First-principles data

## O1 Zn1, Pt_Zn defect, charge state -1, 1 unpaired electron, off-centre Pt, no phonon scattering by free carriers, 1×10^20 cm^-3 defects, averaged over crystal directions
r²SCAN + T-matrix and Boltzmann transport results
remark: this method missed its lab check on dopants that give free carriers; the defect's scattering is probably a little low; leaves out scattering by the defect's spin or reorientation
κ_ph at T = 200 K: 25.8 W m⁻¹ K⁻¹
κ_ph at T = 400 K: 16.3 W m⁻¹ K⁻¹
κ_ph at T = 600 K: 11.8 W m⁻¹ K⁻¹

## Se1 Zn1, F_Se defect, 1×10²⁰ cm⁻³ defects in the +1 charge state, F displaced from the lattice site on relaxation, without phonon–carrier scattering
HSE06 (partly with r²SCAN force constants) + T-matrix and Boltzmann transport results
remark: the same calculation in r2SCAN missed its lab check on dopants that give free carriers; the defect's scattering is probably a little low
κ_ph at T = 200 K: 11.9 W m⁻¹ K⁻¹
κ_ph at T = 400 K: 7.16 W m⁻¹ K⁻¹
κ_ph at T = 600 K: 5.07 W m⁻¹ K⁻¹

## zinc-blende AlAs (space group F-43m), interstitial F, charge -1, no free-carrier scattering, 1e20 defects/cm³
r²SCAN + T-matrix and Boltzmann transport results
remark: this method missed its lab check on dopants that give free carriers; the defect's scattering is probably a little low
κ_ph at T = 200 K: 63.3 W m⁻¹ K⁻¹
κ_ph at T = 400 K: 35.7 W m⁻¹ K⁻¹
κ_ph at T = 600 K: 25.3 W m⁻¹ K⁻¹

## bixbyite In₂O₃ (space group #206), Mn_In defect, C2-symmetric In site, charge +2, 2 unpaired electrons, free-carrier scattering excluded, 1×10²⁰ defects cm⁻³
HSE06 (partly with r²SCAN force constants) + T-matrix and Boltzmann transport results
remark: the same calculation in r2SCAN missed its lab check on dopants that give free carriers; the defect's scattering is probably a little low; leaves out scattering by the defect's spin or reorientation
κ_ph at T = 200 K: 15.8 W m⁻¹ K⁻¹
κ_ph at T = 400 K: 7.87 W m⁻¹ K⁻¹
κ_ph at T = 600 K: 5.55 W m⁻¹ K⁻¹

## alpha-BeO, C_Be defect, orientationally averaged, 1×10²⁰ cm⁻³ defects in the -2 charge state, C displaced on relaxation into an interstitial–vacancy-like pair, without phonon–carrier scattering
PBEsol (partly with r²SCAN force constants) + T-matrix and Boltzmann transport results
remark: the same calculation in r2SCAN missed its lab check on dopants that give free carriers; the defect's scattering is probably a little low
κ_ph at T = 200 K: 175 W m⁻¹ K⁻¹
κ_ph at T = 400 K: 107 W m⁻¹ K⁻¹
κ_ph at T = 600 K: 81.2 W m⁻¹ K⁻¹

## c-BN, Feᵢ defect, q = +1, S = 1/2, n_def = 1 × 10²⁰ cm⁻³, no scattering by free electrons or holes
r²SCAN + T-matrix and Boltzmann transport results
remark: this method missed its lab check on dopants that give free carriers; the defect's scattering is probably a little low; leaves out scattering by the defect's spin or reorientation; rough, as an atom is too loosely held to be harmonic
κ_ph at T = 200 K: 130 W m⁻¹ K⁻¹
κ_ph at T = 400 K: 160 W m⁻¹ K⁻¹
κ_ph at T = 600 K: 162 W m⁻¹ K⁻¹

## beta-Ga2O3 (space group C2/m), interstitial Zn, charge +2, no free-carrier scattering, 1e20 defects/cm³, averaged over directions
HSE06 (partly with r²SCAN force constants) + T-matrix and Boltzmann transport results
remark: the same calculation in r2SCAN missed its lab check on dopants that give free carriers; the defect's scattering is probably a little low
κ_ph at T = 200 K: 17.2 W m⁻¹ K⁻¹
κ_ph at T = 400 K: 9.15 W m⁻¹ K⁻¹
κ_ph at T = 600 K: 6.43 W m⁻¹ K⁻¹

## 4H-SiC (space group P63mc), interstitial Cr, 4H polytype, charge +1, 1 unpaired electron, no free-carrier scattering, 1e20 defects/cm³, averaged over directions
PBEsol (partly with r²SCAN force constants) + T-matrix and Boltzmann transport results
remark: the same calculation in r2SCAN missed its lab check on dopants that give free carriers; the defect's scattering is probably a little low; leaves out scattering by the defect's spin or reorientation
κ_ph at T = 200 K: 370 W m⁻¹ K⁻¹
κ_ph at T = 400 K: 158 W m⁻¹ K⁻¹
κ_ph at T = 600 K: 106 W m⁻¹ K⁻¹

## Al1 N1, As_Al defect, orientation-averaged, 1E20 defects/cm3, defect charge -1 e, 1 unpaired e⁻, free-carrier scattering not included
PBEsol (partly with r²SCAN force constants) + T-matrix and Boltzmann transport results
remark: the same calculation in r2SCAN missed its lab check on dopants that give free carriers; the defect's scattering is probably a little low; leaves out scattering by the defect's spin or reorientation; from a small supercell, whose images affect the defect strongly
κ_ph at T = 200 K: 125 W m⁻¹ K⁻¹
κ_ph at T = 400 K: 77.4 W m⁻¹ K⁻¹
κ_ph at T = 600 K: 58.5 W m⁻¹ K⁻¹

## Te1 Zn1, Sb_Te defect, defects of charge -1 at 1 × 10²⁰ cm⁻³, no scattering by free electrons or holes
r²SCAN + T-matrix and Boltzmann transport results
remark: this method missed its lab check on dopants that give free carriers; the defect's scattering is probably a little low; the change in the bonds probably reaches beyond the atoms calculated
κ_ph at T = 200 K: 27.2 W m⁻¹ K⁻¹
κ_ph at T = 400 K: 12.3 W m⁻¹ K⁻¹
κ_ph at T = 600 K: 7.45 W m⁻¹ K⁻¹

## β-Si₃N₄ (space group #176), Feᵢ defect, q = +2, S = 4/2, n_def = 1×10²⁰ cm⁻³, without phonon–carrier scattering, orientational average
r²SCAN + T-matrix and Boltzmann transport results
remark: this method missed its lab check on dopants that give free carriers; the defect's scattering is probably a little low; leaves out scattering by the defect's spin or reorientation; this method makes the pure crystal's conductivity far too high; rough, as an atom is too loosely held to be harmonic
κ_ph at T = 200 K: 197 W m⁻¹ K⁻¹
κ_ph at T = 400 K: 99.8 W m⁻¹ K⁻¹
κ_ph at T = 600 K: 65.5 W m⁻¹ K⁻¹

## monoclinic ZrO2 (space group P21/c), As on O's site, threefold O site, charge +5, As relaxed off the site, like an interstitial beside a vacancy, no free-carrier scattering, 1e20 defects/cm³, averaged over directions
HSE06 (partly with r²SCAN force constants) + T-matrix and Boltzmann transport results
remark: the same calculation in r2SCAN missed its lab check on dopants that give free carriers; the defect's scattering is probably a little low; the host's anharmonic force constants fit less well than usual
κ_ph at T = 200 K: 9.58 W m⁻¹ K⁻¹
κ_ph at T = 400 K: 5.92 W m⁻¹ K⁻¹
κ_ph at T = 600 K: 4.49 W m⁻¹ K⁻¹